First-principles data

HfSnS3Te (Cm), neutral Hf vacancy (4-fold site), 24-atom cell, from the pure elements
functional: HSE06+D3(BJ)
remark: doubtful: it includes the strain energy of another functional's geometry
formation energy E_f: 5.88 eV

AlCaSiZn2 (I-4m2), neutral zinc on the aluminum site, 25-atom cell, from the pure elements
functional: PET-OMAD-S (machine-learned potential)
formation energy E_f: 0.08 eV